Computed values

Task: estimate the PBEsol result for Cu incorporated on the Si sublattice in 4H-CSi in P6₃mc (4H structure, hexagonal Si lattice site, charge-neutral, spin moment 3 μB) (remark: from a small supercell, whose images affect the defect strongly).
Answer: shortest Cu–C distance around Cu (×3) 1.99 Å, Cu–C stretching force constant for the 3 nearest C neighbors 5.1 eV/Å², 4th shortest Cu–C interatomic distance 2.00 Å and Cu–C stretching force constant for the 4th nearest C atom 4.8 eV/Å²